Calculated properties

MgV₃O₉ in C2/c, no. 15
functional: r2SCAN shifted to the HSE06 gap
linear absorption coefficient (direct transitions, 589 nm): 13 per μm

C₁₂H₈AgN₃O₅ in P1̄, no. 2
functional: r2SCAN+rVV10 shifted to the HSE06 gap
linear absorption coefficient (direct transitions, 589 nm): 31 per μm